When a film of KMgF<sub>3</sub>(110) on BaMg<sub>2</sub>As<sub>2</sub>(0001) is calculated with r2SCAN+rVV10 with HSE06 band edges, the barrier height for holes going from KMgF<sub>3</sub> to BaMg<sub>2</sub>As<sub>2</sub> is -6.88 eV and the barrier height for electrons going from BaMg<sub>2</sub>As<sub>2</sub> to KMgF<sub>3</sub> is 1.34 eV.